[r2SCAN + a Boltzmann size-effect model] CaAl₄ [I4/mmm], (100) surface orientation, in-plane transport direction orthogonal to [010], no grain boundaries, purely diffuse surface scattering (remark: not checked against measurements; its bulk resistivity comes from a calculation that missed its lab check): square-wire resistivity at 295 K (5 nm wide) = 148 μΩ cm, square-wire resistivity at 295 K (10 nm wide) = 97.0 μΩ cm, square-wire resistivity at 295 K (20 nm wide) = 71.6 μΩ cm
[PBEsol on r2SCAN geometries] CdTe [F-43m], interstitial Li at the intrinsic stacking fault on (111), defect charge of +1 (remark: not checked against measurements): segregation energy (on the lowest site in the fault, negative if bound, from the side of the polar fault on which the guest's energy is lower) = 0.088 eV, segregation energy (on the lowest site near the fault, negative if bound, from the side of the polar fault on which the guest's energy is lower) = 0.005 eV
[optB88-vdW//rev-vdW-DF2] reaction Ru(Cp)* → Ru* + (Cp)* on Ru(10-15) (remark: this method puts whole depositions too far uphill): reaction energy (each species adsorbed separately) = 0.31 eV
[RPBE] L21 Zn₂AuAg (remark: not checked against measurements): ballistic conductance per area (across the (001) plane) = 0.852 ×10¹⁵ S/m², ballistic conductance per area (across the (110) plane) = 0.833 ×10¹⁵ S/m², ballistic conductance per area (across the (111) plane) = 0.864 ×10¹⁵ S/m², ballistic conductance per area (mean over all planes) = 0.848 ×10¹⁵ S/m²
[r2SCAN+rVV10] a free-standing (111) film of 6 cation layers cut from monoclinic (P21/c) ZrO2, bare (remark: the same calculation in HSE06 missed its lab check; the k-mesh can miss a band edge): ionisation energy (from the bulk band edge, mean of both faces) = 7.23 eV
[scalar-relativistic r2SCAN] an isolated pair of neutral Cr and Rb atoms, lowest electronic state found, classical scattering by the repulsive part of the potential, Rb striking Cr at rest, by laboratory energy (remark: not checked against measurements): nuclear stopping cross section (at 264 eV) = 501 eV Å², nuclear stopping cross section (at 793 eV) = 914 eV Å², nuclear stopping cross section (at 2644 eV) = 1610 eV Å², nuclear stopping cross section (at 7931 eV) = 2380 eV Å²
[r2SCAN+rVV10] MFM capacitor at V = 0 (film: Pca21 Hf₀.₅Zr₀.₅O₂ (001), both electrodes: W (110)), 8 cation planes thick, ordered alloy, at +1% biaxial strain, bcc W strained to fit the film, abrupt single-domain model, polarization counted from cubic fluorite, at the interface that the polarization points away from (remark: not checked against measurements): areal density of contacts from the film's Zr to the electrode's W = 13.6 per nm², shortest length of contacts from the film's Zr to the electrode's W = 2.94 Å, mean length of contacts from the film's Zr to the electrode's W = 3.41 Å
[HSE06 hybrid DFT] wurtzite GaN [P63mc], Cl migration by the interstitial mechanism, path: the lowest for long-range travel, charge +1 (remark: not checked against measurements): migration barrier = 1.14 eV
[RPBE on rescaled r2SCAN geometries] MoSi₂ [I4/mmm], free-standing 1.28 nm diameter [001] nanowire, modeled as a periodic Mo₂₅Si₅₀ cell of 75 atoms (remark: this method missed its lab check on elements' work functions): work function = 4.17 eV
[RPBE] pseudomorphic V/Pd(110) (remark: the same calculation in r2SCAN+rVV10 missed its lab check on wetting; the slab's magnetism may be an artefact): energy per atom to add monolayer 2 from the unstrained bulk metal = 0.48 eV, energy per atom to add monolayer 3 from the unstrained bulk metal = -0.30 eV, energy per atom to bury the first monolayer under the substrate's top layer = -0.68 eV
[a collision-limit estimate on ωB97M-V//PBE0-D3(BJ)] gas-phase reaction COF2 → CF2 + O (remark: not checked against measurements): log10 of an upper bound on the high-pressure rate constant in s⁻¹ (200 °C) = -54.9, log10 of an upper bound on the high-pressure rate constant in s⁻¹ (300 °C) = -42.3, log10 of an upper bound on the high-pressure rate constant in s⁻¹ (400 °C) = -33.4
[ωB97X-D3(BJ)] gaseous ZrCl3(NHMe)⁻, doublet, anion of: trichloro(methylamido)zirconium: Hirshfeld charge on the Zr atom = 0.37 e, Hirshfeld charge on each Cl atom = -0.36 e, Hirshfeld charge on the methylamido ligand = -0.27 e, Hirshfeld spin population on the Zr atom = 0.83, Hirshfeld spin population on each Cl atom = 0.04, Hirshfeld spin population on the methylamido ligand = 0.05
[scalar-relativistic r2SCAN] pair of neutral Co and Zn atoms in vacuum, lowest-energy state found, μ > 0 for Zn(δ+) polarity: dipole moment (1.2 Å apart) = -1.76 D, dipole moment (1.3 Å apart) = -2.08 D, dipole moment (1.4 Å apart) = -0.06 D, dipole moment (1.5 Å apart) = -0.06 D, dipole moment (1.6 Å apart) = -0.07 D, dipole moment (1.8 Å apart) = -0.03 D
[rev-vdW-DF2] dissociation of Ir(cyclo[C(CHCH₃)CHCHCHCH])* into Ir* and cyclo[C(CHCH₃)CHCHCHCH]* on the Al/Ir-terminated IrAl(110) surface (remark: this method missed its lab check; a much lower path may exist): activation barrier from the adsorbed reactant = 1.45 eV
[LAK on r2SCAN geometries] amorphous 3:1:2 indium-gallium-zinc oxide, Ga atom (bonded to 5 O; 3.80 Å from the defect) at an O vacancy (charge +2; the missing O was bonded to 1 In, 1 Ga and 2 Zn; nearest metals Zn at 2.6 Å, Zn at 2.9 Å, Ga at 3.1 Å, In at 3.1 Å and In at 3.4 Å) (remark: such values missed their lab check; a learned potential made the glass; includes a lasting rearrangement of the glass; the sign means little, as η is near 1): quadrupole coupling C_Q of ⁷¹Ga = -9.6 MHz
[DD-PBE0 on r2SCAN+rVV10 geometries] TiO₂ (anatase, 8 f.u.) with B on 1 of the Ti sites and 1 H in interstitial positions, minimum-energy configuration among those examined, symmetry P1, at zero applied stress (remark: not checked against measurements): theoretical band gap = 3.63 eV
[r2SCAN+rVV10] bare amorphous HfO2, top Hf atom (originally bonded to 5 O) carrying 4 CF3COO (the surface has 4 H on its O atoms), 1.19 nm² cell (remark: a state may be metastable; crowded by its periodic images; one patch of a glass that a learned potential made): Bader charge of the Hf atom = 2.74 e, total Bader charge of the ligands = -3.09 e, outward displacement of the Hf atom = 2.17 Å, length of the Hf atom's shortest bond to the surface = 1.99 Å, number of the Hf atom's remaining bonds to the surface = 2
[ωB97M-V//ωB97X-D3(BJ)] the gas-phase dissociation SiHCl3 → SiCl3 + H (remark: not checked against measurements): bond dissociation energy at 0 K = 3.93 eV
[HSE06 hybrid DFT] monoclinic Ga₂O₃, missing Ga atom neighboring H in an interstitial position, charge -1, spin 1/2, on the Ga site with 4 O at a mean 1.84 Å, about Cs symmetry, nucleus: Ga with 6 O at 1.92 to 2.09 Å, 1.98 Å from the atom with the most spin, mean of 2 alike (remark: the isotropic part lacks core polarization): isotropic ⁶⁹Ga hyperfine coupling a = -85.1 MHz, axial ⁶⁹Ga hyperfine coupling b (A∥ = a + 2b) = -0.70 MHz
[rev-vdW-DF2 on r2SCAN+rVV10 geometries] hydrogenated amorphous silicon nitride (SiN:H) with 20% H (modelled as Si44N62H26), one He atom, at one cell's lowest site, centred 2.98 Å from the nearest atom of the undisturbed glass, closest contact He to H 2.98 Å (remark: not checked against measurements; the glass is a bond-switching model): solution energy (from the free gas, negative if bound) = -0.06 eV
[B3LYP-D4/C-PCM] intermediate in the aqueous oxidation of the Si-Si bond of Si(SiH3)2(OH)-SiH3 (a cluster model of silicon) by H2O2 with HCl, 3 further explicit waters, etchant at 1 mol/L, its parts already together, multistep oxidation; at this point: adduct: Si-Si distance (bond to the leaving group) = 2.422 Å
[ωB97M-V//ωB97X-D3(BJ)] gas-phase dissociative electron attachment e⁻ + SiCpCl2 → SiCl2 + Cp⁻ (remark: not checked against measurements): thermochemical threshold energy at 0 K = -0.68 eV
[scalar-relativistic r2SCAN] an isolated pair of neutral Te and Ba atoms, lowest electronic state found, spin-unrestricted: expectation value of S² (1.4 Å apart) = 2.01, expectation value of S² (1.5 Å apart) = 2.00, expectation value of S² (1.6 Å apart) = 2.00, expectation value of S² (1.8 Å apart) = 2.00, expectation value of S² (2 Å apart) = 0.00, expectation value of S² (2.2 Å apart) = 0.00
[transition-state theory on r2SCAN+rVV10] β-ZrF₄ (-111) surface, ligand transfer F* + BCl3 → Cl* + BFCl2, which hands Cl to a top Zr atom (originally bonded to 6 F), cell area 1.80 nm² (remark: this method missed its lab check on barriers): log10 of the rate of crossing the barrier in s⁻¹ (from the gas at 1 Torr, per free site, 150 °C) = 1.4, log10 of the rate of crossing the barrier in s⁻¹ (from the gas at 1 Torr, per free site, 250 °C) = 1.4, log10 of the rate of crossing the barrier in s⁻¹ (from the gas at 1 Torr, per free site, 350 °C) = 1.4, log10 of the rate constant of crossing the barrier in s⁻¹ (from the adsorbed state, 150 °C) = 6.6, log10 of the rate constant of crossing the barrier in s⁻¹ (from the adsorbed state, 250 °C) = 7.6, log10 of the rate constant of crossing the barrier in s⁻¹ (from the adsorbed state, 350 °C) = 8.2
[rev-vdW-DF2] a parallel bilayer of SnS2 on GaSe in AbbA BcA stacking, sites lettered from the bottom, anions in capitals, strained to a common lattice (remark: not checked against measurements; sensitive to the choice of valence shells): interlayer spacing between the facing atomic planes = 3.058 Å
[HSE06 at r2SCAN's lattice] Si, C in an interstitial position, charge +1, C2v symmetry, local vibrational mode: the highest of 2, mainly a stretch of Si-C: harmonic wavenumber (64-site cell) = 886 cm-1
[ωB97M-V/SMD//B3LYP-D4] first transition state in the aqueous cleavage of the Si-N bond of Si(NH2)3-N(SiH3)2 (a cluster model of silicon nitride) by F⁻, 3 further explicit waters, etchant at 1 mol/L, associative path; at this point: Si-F forms: Si-N Wiberg bond order (bond to the leaving group) = 0.68, intrinsic atomic orbital charge on the central Si = 1.71 e, intrinsic atomic orbital charge on the leaving N = -1.32 e, Si-F Wiberg bond order (forming bond) = 0.22
[ωB97M-V/SMD//B3LYP-D4] reaction of H₂O₂ with ZrF₃–OZr(OH)₃ (model compound for ZrO₂) in water that cleaves the Zr–O linkage but not the reagent's O–O bond, 3 extra explicit H2O, [etchant] = 1 M, incoming ligand coordinates to the metal first (remark: this method missed its lab check; includes the metal's uptake of water; the metal may hold too few waters; forms with a further bridge, which can be much lower, were left out): Gibbs energy of the fourth transition state relative to the separated reactants (2 H transfers, 25 °C) = -57.5 kJ/mol, Gibbs energy of the fourth intermediate relative to the separated reactants (with the bond whole and a new group other than water on the metal, 25 °C) = -62.9 kJ/mol, Gibbs energy of the fifth transition state relative to the separated reactants (Zr-O breaks, 25 °C) = -56.0 kJ/mol, Gibbs energy of the product complex relative to the separated reactants (25 °C) = -92.9 kJ/mol
[B3LYP-D4/C-PCM] SiH(SiH₃)₂-H + F⁻ (aqueous Si-H cleavage, Si cluster model), microsolvated by 4 extra waters, 1 mol/L etchant, associative route (remark: this method missed its lab check): Gibbs energy rise at 25 °C (between the two points that set ωB97M-V's barrier) = 121.9 kJ/mol
[DFT (PBEsol)] monoclinic Hf₀.₅Zr₀.₅O₂ (P21/c) missing 1.56% of its O atoms, with the resulting vacancies uncompensated, εxx = εyy = -2% referred to the polar phase's (001) plane, this phase's own lowest-energy orientation, one SQS realization, Hf₁₆Zr₁₆O₆₃ (remark: not checked against measurements): shortest edge of the pseudocubic cell = 4.934 Å, middle edge of the pseudocubic cell = 5.136 Å, longest edge of the pseudocubic cell = 5.347 Å
[rev-vdW-DF2] formation of Pt(acac)* and acac* from Pt(acac)2* on Pt(111), acac: acetylacetonate (remark: this method puts whole depositions too far uphill): reaction energy (each species adsorbed separately) = 0.47 eV
[TASK on r2SCAN geometries] Si (Fd-3m) with B on 0.463% of the Si sites (2.3×10²⁰ cm⁻³), periodic array of neutral dopants, at the undoped r2SCAN lattice, no spin-orbit coupling (remark: not checked against measurements): band velocity relative to the undoped band's (corrected for the array's band folding, at the Fermi surface) = 0.99, spectral weight kept by the unfolded band (at the Fermi surface) = 99 %, share of the band on B (at the Fermi surface) = 0.9 %, share of the band on the replaced atom before doping (at the Fermi surface) = 0.5 %